Computed values

PET-OMat-S (machine-learned potential) predicts that Mn2FeAl3 in P4/mmm, tetragonal (-1% equibiaxial strain in (001)) has an E_strain of 0.388 meV/atom and an average in-plane stress (σ_xx + σ_yy)/2 (tensile > 0) of -0.478 GPa.
EAM (force field) gives D019 WCo3 (+0.8% equibiaxial strain in (10-10)) an E_strain of -47.87 meV/atom and an average in-plane stress (σ_xx + σ_yy)/2 (tensile > 0) of -7.851 GPa.
MACE-MPA-0+D3(BJ) (machine-learned potential) predicts that monoclinic strontium monoaluminate (-0.5% equibiaxial strain in (100)) has an E_strain of 0.259 meV/atom and an average in-plane stress (σ_xx + σ_yy)/2 (tensile > 0) of -0.600 GPa.
MACE-MPA-0 (machine-learned potential) predicts that GdBi2O4Cl in P4/mmm, tetragonal (-1% equibiaxial strain in (001)) has an E_strain of 2.351 meV/atom and an average in-plane stress (σ_xx + σ_yy)/2 (tensile > 0) of -2.154 GPa.
DFT (PBEsol) gives Ru9Ni in P-6m2 (-3.6% biaxial strain in the (0001) plane) an E_strain of 86.00 meV/atom and an average in-plane stress (σ_xx + σ_yy)/2 (tensile > 0) of -31.05 GPa.
rVV10 predicts that C4H20Cl6Ir2O6 in P-1 (-1.5% uniaxial strain along [100]) has an E_strain of 0.228 meV/atom and a uniaxial stress σ (positive in tension) of -0.420 GPa.
DFT (PBEsol) predicts that GaIn3N2Sb2 in Pm, monoclinic (-1.2% strain applied along the [001] axis) has an E_strain of 0.887 meV/atom and a uniaxial stress σ (positive in tension) of -1.082 GPa.
r2SCAN meta-GGA gives In7GaP5Sb3 in R3m (+1.5% biaxial strain in the (0001) plane, other dimensions held) an E_strain of 5.366 meV/atom and an average in-plane stress (σ_xx + σ_yy)/2 (tensile > 0) of 1.949 GPa.